r2SCAN+rVV10 gives monoclinic Mg4Al in C2/m, #12 a bulk modulus of 46 GPa.
r2SCAN predicts that rhombohedral HfNbC2(01-12) in R3m, #160 has a surface energy σ of 2.04 J/m2.
HSE06 gives Zr24W7N48Te in Cm a theoretical Eg (with SOC) of 2.61 eV.
RPA, on RPBE's structures gives orthorhombic UPt(010) in Cmcm, #63 an adsorption energy ΔE_ads of H at the random-phase approximation (RPA) level of -0.45 eV.